Simulation summary

CoCu in R-3m, (11-20) surface, 7.4 Å film; EAM (force field); surface energy γ 1.99 J m⁻²
chalcopyrite CuSe2Tl, (110) surface, 4.1 Å film; LDA (remark: doubtful: it includes the strain energy of another functional's geometry); surface energy γ 0.46 J m⁻²
B2CoNi in P2_1/m, (100) surface, 7.4 Å film; PET-OMat-S (machine-learned potential); surface energy γ 2.42 J m⁻²
Au2O3 in Fdd2, (010) surface, 6.5 Å film; PW91; surface energy γ 1.22 J m⁻²
AsB2N in C2/m, (010) surface, 5.2 Å film; PET-MAD-S 1.6 (machine-learned potential); surface energy γ 0.65 J m⁻²
AsNb in I4_1md, (100) surface, 5.2 Å film; PET-OMat-S (machine-learned potential); surface energy γ 2.17 J m⁻²
ordered In0.5Ga0.5As0.5Sb0.5 in Pmm2, (100) surface, 6.6 Å film; LDA (remark: doubtful: it includes the strain energy of another functional's geometry); surface energy γ 0.62 J m⁻²
NaCl-type CsI, (110) surface, 13.9 Å film; PBE; surface energy γ 0.14 J m⁻²